DFT results

According to r2SCAN+rVV10, a neutral Al atom on C's site in clean diamond(001)-2×1 (1.01 nm² cell) (remark: this method missed its lab check; a structure isn't fully relaxed; its electronic state is in doubt) has a segregation energy from the ninth to the fourth atomic layer (between the dimer rows), negative if favourable of -1.97 eV.